formula	case	functional	remark	result
m-phase ZrO2 (P21/c) with a titanium content of 6.25% of all cations	clamped to the polar phase's (111) plane at -1% biaxial strain, in its own lowest orientation, one quasi-random Zr30Ti2O64 cell	r2SCAN+rVV10	the monoclinic phase is strongly distorted	average QTAIM atomic charge of Ti 2.36 e; average QTAIM atomic charge of Zr 2.69 e; average QTAIM atomic charge of O -1.33 e
non-polar orthorhombic (Pbcn) Hf0.5Zr0.5O2 with Ti on 6.25% of the cation sites	clamped to the polar phase's (001) plane at -2% biaxial strain, in its own lowest orientation, one quasi-random Hf15Zr15Ti2O64 cell	r2SCAN+rVV10	-	average QTAIM atomic charge of Ti 2.38 e; average QTAIM atomic charge of Hf 2.73 e; average QTAIM atomic charge of Zr 2.70 e; average QTAIM atomic charge of O -1.35 e
Ti:HfO2 in the antipolar Pbca phase, 6.25 cation% Ti	clamped to the polar phase's (111) plane at +2% biaxial strain, in its own lowest orientation, one quasi-random Hf30Ti2O64 cell	r2SCAN+rVV10	-	average QTAIM atomic charge of Ti 2.35 e; average QTAIM atomic charge of Hf 2.73 e; average QTAIM atomic charge of O -1.35 e
Ti:ZrO2 in the antipolar Pbca phase, 9.38 cation% Ti	stress-free, one quasi-random Zr29Ti3O64 cell	r2SCAN+rVV10	-	average QTAIM atomic charge of Ti 2.35 e; average QTAIM atomic charge of Zr 2.69 e; average QTAIM atomic charge of O -1.33 e